DFT results

Within SCAN, the (001) face of tetragonal Na4SnSe4 [P-421c, tetragonal] (t_film = 14.5 Å) is found to have a calculated smallest direct gap of 2.025 eV.
The (110) face of orthorhombic MnFe3PtPd [Pmm2, orthorhombic] (t_film = 8.5 Å) was studied in GGA-PBEsol (remark: doubtful), where its density of states within about 0.2 eV of the Fermi level equals 1.055 states/eV per atom, its spin polarisation near the Fermi level equals -35.27 % and its largest spin moment on one atom equals 3.340 μB.
Within r²SCAN, Zr substituting for Ti in B11 TiAg [P4/nmm] (1 in 16) is found to have a lattice constant a of 2.913 Å, a lattice constant c of 8.174 Å, a mean distance from the doped site to its 12 nearest neighbours of 2.931 Å and a change in volume per atom of 1.212 %.
Within GGA-PBEsol, trigonal TiCoGe [P31m, trigonal] is found to have a density of states within about 0.4 eV of the Fermi level of 0.788 states/eV per atom, a spin polarisation near the Fermi level of 1.75 % and a largest spin moment on one atom of 0.094 μB.
Neutral Al_{Ag} (site 5 of 5) in tetragonal Ag12Zn3Al [P4/mmm, tetragonal] (supercell size: 32 atoms, reference: pure elements) was studied in PET-OMAD-S (machine-learned potential), where its formation energy equals -0.12 eV.
cubic ordered Sr0.75Ca0.25O [Pm-3m, cubic] was studied in HSE, where its formation energy equals -2.82 eV/atom.
The (110) face of tetragonal HfZr2Cu [P4/mmm, tetragonal] (t_film = 6.7 Å) was studied in optB88-vdW, where its work function equals 4.01 eV.
Neutral Sn_{Zn} (site 2 of 3) in rhombohedral CdZn3SnO6 [R3m, rhombohedral] (supercell size: 33 atoms, reference: pure elements) was studied in GGA-PBEsol, where its formation energy equals -0.54 eV.
TiMnRuAl [F-43m] was studied in PBEsol+DMFT, where its largest lasting moment of a d shell in the paramagnet equals 2.036 μB and its largest instantaneous moment of a d shell equals 2.623 μB.
A neutral In vacancy (site 2 of 3) in In3Al4P6As [Cm] (42-atom cell) was studied in r²SCAN (remark: doubtful: the moment doesn't fit the electron count, so bands are partly filled on this k-mesh), where its net spin moment of the cell equals 2 μB and its largest spin moment on one atom equals 0.462 μB.
Neutral Se_{S} in tetragonal ordered PbS0.5Se0.5 [P4/nmm, tetragonal] (supercell size: 32 atoms, reference: pure elements) was studied in r²SCAN, where its formation energy equals 0.01 eV.
Within GGA-PBEsol, neutral Mn_{Cu} in tetragonal Mn3CuAl4 [P4/mmm, tetragonal] (32-atom host supercell) (remark: doubtful) is found to have a density of states within about 0.4 eV of the Fermi level of 0.564 states/eV per atom, a spin polarisation near the Fermi level of -29.31 %, a net spin moment of the cell of 25.83 μB and a largest spin moment on one atom of 2.373 μB.
Within r²SCAN, orthorhombic ScZnSn [Pnma, orthorhombic] is found to have a volume of 20.1 Å³/atom.
rhombohedral Pd3Se8 [R-3, rhombohedral] was studied in r2SCAN+rVV10, where its density of states within about 0.4 eV of the Fermi level equals 0.552 states/eV per atom.
CuZnAs [F-43m] was studied in r2SCAN+rVV10, where its formation energy equals -0.07 eV/atom.
The (11-20) surface of Pb5STe4 [R-3m] (6.7 Å film) was studied in HSE, where its mean distance to the nearest neighbour equals 2.965 Å, its distance between the film's outermost nuclei equals 4.662 Å and its shortest distance between two atoms equals 2.653 Å.
Within MS-B86bl, the (101) surface of Y3AgZn2 [P4/mmm] (13.4 Å film) is found to have a density of states within about 0.2 eV of the Fermi level of 0.875 states/eV per atom.
Within r²SCAN, the (010) surface of La5Sn2Ge [Pbam] (12.7 Å film) is found to have a surface energy of 0.92 J/m2.
Ag substituting for Sb (3-fold site) in Sb2AsS2 [C2/m] (1 in 12) was studied in HSE12s, where its calculated widest gap near the Fermi level equals 0.218 eV and its calculated gap between filled and empty levels equals 0.134 eV.
Within GGA-PBEsol, the (110) face of cubic TaW2Mo [Fm-3m, cubic] (t_film = 4.5 Å) is found to have a surface energy of 3.22 J/m2.
In experiments on Cu2CdSiTe4 (I-42m), a = 6.11, c = 11.811 Å (stannite, 300 K). Within r²SCAN, stannite-type Cu2CdSiTe4 is found to have a lattice constant a of 6.176 Å and a lattice constant c of 11.78 Å.
The (110) surface of IrRh4 [I4/m] (12.7 Å film) was studied in LDA, where its density of states within about 0.2 eV of the Fermi level equals 1.445 states/eV per atom.
Within LDA, Zn_{Mg} in tetragonal MgGa2 [I4/mmm, tetragonal] (1-in-9 replacement) (remark: doubtful: it includes the strain energy of another functional's geometry) is found to have a substitution energy of 0.34 eV.
The (11-20) face of rhombohedral Hf2CSn [R3m, rhombohedral] (t_film = 4.9 Å) was studied in HSE (remark: doubtful: it includes the strain energy of another functional's geometry), where its surface energy equals 2.20 J/m2.
The (11-20) face of rhombohedral ordered Cd0.25Hg0.75Se0.5Te0.5 [R3m, rhombohedral] (t_film = 6.7 Å) was studied in HSE12 (remark: doubtful: it includes the strain energy of another functional's geometry), where its surface energy equals 0.19 J/m2.
orthorhombic ordered InP0.25As0.75 [Pmn21, orthorhombic] was studied in HSE, where its formation energy equals -0.35 eV/atom.
Within BLYP, monoclinic ordered Ge0.4Si0.6 [C2/c, monoclinic] is found to have a calculated band gap of 0.73 eV.
Within GGA-PBEsol, Zr_{Ta} (site 1 of 2) in rhombohedral TaIr3 [R-3m, rhombohedral] (1-in-12 replacement) is found to have a density of states within about 0.4 eV of the Fermi level of 0.431 states/eV per atom.
A (010) film of CaAgGe2 (about 8 Å thick (on the ordered crystal's own axes), with Au for the outermost Ag) was studied in v2-sregTM, where its density of states within about 0.2 eV of the Fermi level equals 0.458 states/eV per atom.
Within GGA-PBEsol, the (001) surface of KHSeO3 [P-1] (11.7 Å film) is found to have an electron affinity of 1.05 eV.
The (010) face of orthorhombic Y2ScN3 [Immm, orthorhombic] (t_film = 7.1 Å) was studied in r²SCAN, where its surface energy equals 1.17 J/m2.
As measured, undoped HfSiO4 (amorphous) has a band gap of 6.0 eV. In_{Si} in hafnon (hafnium(IV) silicate) (1-in-8 replacement) was studied in HSE, where its calculated widest gap near the Fermi level equals 6.462 eV and its calculated gap between filled and empty levels equals 0.000 eV.